HfS2(0001)/AgGaS2(110) junction by r2SCAN+rVV10 with HSE06 band edges -> VBO (HfS2 relative to AgGaS2) -0.41 eV, CBO (HfS2 relative to AgGaS2) -0.83 eV
SiGe(001) with an YPb3 overlayer by r2SCAN with HSE06 band edges (remark: this method failed its lab check) -> n-type SBH 0.33 eV, p-type SBH 0.71 eV
hexagonal MoS2(0001)/ZnO(0001)A junction by r2SCAN+rVV10 with HSE06 band edges -> VBO (MoS2 relative to ZnO) 0.03 eV, CBO (MoS2 relative to ZnO) -1.05 eV
TiH2(101) grown on TiAl3(001) by r2SCAN+rVV10 -> work of separation 3.01 J/m^2, shortest nearest-neighbour distance across the interface 1.83 Å, work function difference (TiH2 minus TiAl3) -0.36 eV
4H-SiC/a-Al0.5Dy0.5O1.09N0.27 interface by dielectric-dependent PBE0 (remark: a learned potential made the glass; 4f levels left out) -> calculated insulator band gap 4.863 eV
Si(111)/Ge(111) junction by hybrid DFT (HSE06) (remark: not checked against measurements) -> VBO (Si relative to Ge) -0.90 eV, CBO (Si relative to Ge) -0.49 eV [measured: the interface of Ge with Si: valence band offset 0.22 eV (in size, Si grown on Ge, approximate, not strain-free); the interface of Si with Ge: conduction band offset 0.12 eV (Si's edge is the higher, 298 K, n-n heterojunction, Ge grown on cleaved Si, capacitance-voltage)]
WSi2 on Si(001), with segregated Hf by r2SCAN with HSE06 band edges (remark: this method failed its lab check) -> n-type SBH 0.44 eV, p-type SBH 0.68 eV
1L-PtS2/1L-WSSe by r2SCAN+rVV10 with HSE06 band edges -> CBO (PtS2 relative to WSSe) -0.877 eV
Ga0.6875In0.3125P/GaP0.4375As0.5625, coherently strained to (001)-oriented GaAs by HSE06 with spin–orbit coupling -> CBO (GaP0.4375As0.5625 relative to Ga0.6875In0.3125P) -0.020 eV, VBO (Ga0.6875In0.3125P relative to GaP0.4375As0.5625) -0.268 eV, calculated band gap E_g of Ga0.6875In0.3125P 1.960 eV, calculated band gap E_g of GaP0.4375As0.5625 1.672 eV
tetragonal MoO2(100) grown on ilmenite-type CaSnO3(0001) by r2SCAN+rVV10 (remark: this method failed a lab check: work of separation) -> work of separation 0.58 J/m^2
Pd2Si(10-10) grown on TiS3(001) by r2SCAN+rVV10 -> shortest nearest-neighbour distance across the interface 2.32 Å, interfacial dipole shift -0.26 eV
4H SiC(11-20) grown on Bi4Ge3O12(100) by r2SCAN+rVV10 -> work of separation 2.48 J/m^2, shortest nearest-neighbour distance across the interface 1.63 Å, interfacial dipole shift -0.26 eV